grain boundary diffusion of Zn along the Σ5 (210)[001] symmetric tilt grain boundary in fcc Rh | RPBE (remark: the same calculation in r2SCAN missed its lab check) | energy of the substitutional Zn above the most stable state of Zn there 0.00 eV | energy of the pair of substitutional Zn and a vacancy on Rh sites above the most stable state of Zn there 0.91 eV | energy of the Zn interstitial or interstitialcy above the most stable state of Zn there 0.55 eV